Simulation summary

Task: estimate the r²SCAN result for the substitutional Mn-Cl pair (both on Cu sites) in Cu (Fm3̄m, No. 225) (108-site cell, d_pair = 4.44 Å, site-to-site distance 4.37 Å, 2 host neighbors in common).
Answer: atomic magnetic moment of manganese 3.91 μB and atomic magnetic moment of chlorine 0.00 μB

Task: estimate the RPBE//rev-vdW-DF2 result for the step HCOOH* → CHOH* + O* on p-cymene-precovered Ru(101̄5) (0.6 p-cymene/nm²) (1.69 nm² cell, cymene: p-cymene) (remark: an adsorbed state may be short-lived; the barrier may be far too high, as the path may not begin at the reactant's lowest pose; the search may have missed a lower arrangement of the layer).
Answer: E_a from the adsorbed reactant 0.81 eV

Task: estimate the r²SCAN result for S bound to the Ta vacancy in Ta₂N (P3̄1m, No. 162) (S coordinated by 5 Ta and 1 N, host N displaced from the lattice sites).
Answer: nearest S–Ta separation 2.35 angstrom, nearest S–N separation 2.86 angstrom, S offset from the closest perfect-lattice N position (a vacancy) 0.53 angstrom and off-centre distance of S from the nearest Ta vacancy site 1.6 angstrom

Q: What does r²SCAN give for nickel at the zirconium position in ZrC (Fm3̄m, No. 225)?
A: The q_Bader(Ni) is 0.71 e, the atomic magnetic moment of nickel is 0 μB, the relaxation volume is -6.4 Å^3 and the nearest Ni–C separation is 2.32 angstrom.

Task: estimate the PBE0-D3(BJ) on r2SCAN+rVV10 geometries result for the reaction Si-O + H2 → Si-H + H-O of one molecule with one Si-O bond in amorphous SiOₓ with x = 1.5 (modelled as Si44O66) (at one 1.62 Å bond picked as typical, with the attacked Si bonded to 3 O and 1 Si, and the leaving O to 2 Si at an angle of 148° to the bond) (remark: the same calculation in r2SCAN+rVV10 missed its lab check on reaction energies; the glass is a bond-switching model).
Answer: ΔE_rxn (vs. free molecule + empty glass, negative = favourable) 1.70 eV

Task: estimate the DD-PBE0 on HSE06 geometries result for a defect pair of silicon at the zirconium position and silicon at the zirconium position in monoclinic ZrO₂ (charge -1, spin 1/2, about C1 symmetry, nucleus: Zr with 7 O at 2.08 to 2.46 Å, with the most spin) (remark: this charge is never the stable one).
Answer: N↑ − N↓ in the atom's Voronoi cell 0.333 electrons

Task: estimate the LAK on r2SCAN geometries result for an O atom (bonded to 2 In and 1 Ga at 1.81 to 2.15 Å) in amorphous In-Ga-Zn-O (In:Ga:Zn = 2:3:1) (defect-free quenched configuration #8) (remark: such values missed their lab check; a learned potential made the glass).
Answer: ¹⁷O quadrupole coupling constant (C_Q) 4.98 MHz

Q: What does HSE06 on r2SCAN geometries give for an H atom (neighbours Zn at 1.57 Å (which has 3 O), In at 1.95 Å (4 O); nearest O at 2.34 and 2.54 Å) at an O vacancy with one H 3.6 Å away (charge 0; as H on metal; the missing O was bonded to 2 In and 2 Zn; the metals nearest to the vacant site are In at 1.9 Å, In at 2.2 Å, Zn at 2.3 Å, Zn at 2.5 Å and In at 3.5 Å) in amorphous In-Ga-Zn oxide (In:Ga:Zn = 1:1:4) (remark: not checked against measurements; a learned potential made the glass; it may ionize in a larger cell; this form is never the stable one in HSE06)?
A: The Fermi contact term of the ¹H hyperfine interaction is 5.0 MHz, the ¹H A-tensor principal value (smallest by absolute value) is 3.5 MHz, the ¹H A-tensor principal value (middle by absolute value) is 4.2 MHz and the largest-magnitude principal value of the ¹H hyperfine tensor is 7.4 MHz.